TASK predicts that a Si dangling bond (backed by three C) with N in place of the Si near the interface of SiO2 on the polar faces of 4H-SiC (model 3) (in the 4H-SiC, 0.7 Å away from interface 1 with SiO2, Si face (0001)) (remark: one site in one model; one charge is only metastable; the defect moves or rebonds away from this site; the same calculation in HSE06 missed its lab check) has a thermodynamic transition level ε(+2/+1) relative to the 4H-SiC valence band maximum of -0.57 eV. TASK predicts that near-interfacial C-site Si in the Al2O3/4H-SiC(0001) system (C-terminated (000-1) 4H-SiC/Al2O3 interface 2, site 3.2 Å from it on the 4H-SiC side, bonded to 4 Si) (remark: one site in one model; one charge is only metastable; the same calculation in HSE06 missed its lab check) has a thermodynamic transition level ε(+2/+1) relative to the 4H-SiC valence band maximum of -0.34 eV.